According to DFT (LDA), Mo3NiB3 (Cmcm) has a magnetic moment of 0.00 Bohr magnetons per atom.

At the r2SCAN, for the best-conducting or the mean polarisation level, Ba3Al4Ge4 (Immm) shows an energy of the lowest-lying plasmon mode for the most conducting or the mean polarization of 12.25 eV.

At the DFT-PBEsol level, tetragonal In3 Li2 (P4/mmm) shows an average volume per atom of 20.4 A^3/atom.

According to DFT (r2SCAN), rhombohedral Ca1 In2 P2 (R-3m) has a formation enthalpy of -0.77 eV per atom.

According to r2SCAN+rVV10, monoclinic B2 Ba1 F8 (C2/m) has a frequency of the lowest-lying optic mode at the zone centre of 63 cm⁻¹ and an ω_max(Γ) with LO–TO splitting of 1223 cm⁻¹.

According to DFT-PBE, InSn3Te4 (Pm-3m) has a formation enthalpy of -0.28 eV per atom.

According to hybrid DFT (HSE06), Sr2CaUO6 (P21/c) has a computed minimum vertical gap between the valence and conduction bands of 4.17 eV.

According to a constant relaxation time in r2SCAN with spin-orbit coupling, rhombohedral As2 Sn2 Sr1 (R-3m) (temperature: 600) has a thermopower of the undoped material at 600 K of -83 μV K⁻¹.

According to DFT (r2SCAN), rhombohedral B2 O6 Pb3 (R-3c) has an ε∞ of 4.80, a frequency of the lowest-lying optic mode at the zone centre of -21 cm⁻¹ and an ω_max(Γ) with LO–TO splitting of 1284 cm⁻¹.

According to DFT-PBEsol, orthorhombic Hf2 O6 Ra1 Sr1 (Cmcm) has a formation enthalpy of -3.36 eV per atom.

According to r2SCAN, from the optical spectrum, orthorhombic Ca1 Cd1 Mg1 (Imma) has a ħω_p (Drude) of 5.43 eV.

At the r2SCAN+rVV10 level, ZnSe6 (C2) (gap: HSE06, wavelength: 589, thickness: 500) shows a computed Kane energy parameter of the lowest vertical band-to-band transition of 1.18 eV.